Computed values

Crystal; Space group; Case; Method; Result
Ir₃Rh₅; #123; -; GGA-PBEsol; "density of states within about 0.2 eV of the Fermi energy 1.083 states/eV per atom; isotropic shear modulus μ (Hill approximation) 200.6 GPa; modulus of elasticity (Hill average) 499.8 GPa; elastic stiffness coefficient c11 623.0 GPa; elastic stiffness coefficient c12 143.3 GPa; elastic stiffness coefficient c13 223.7 GPa"
LaIrGe2Si; I4mm; (100) surface, 8.8 Å film; r²SCAN+SOC; density of states within about 0.2 eV of the Fermi energy 0.480 states/eV per atom
Sc4IrCu2Al; R-3m; (10-10) surface, 6.6 Å film; r²SCAN+SOC; density of states within about 0.2 eV of the Fermi energy 0.668 states/eV per atom
AuGa; P63/mmc; (11-20) surface, 3.8 Å film; GGA-PBEsol; density of states within about 0.2 eV of the Fermi energy 0.482 states/eV per atom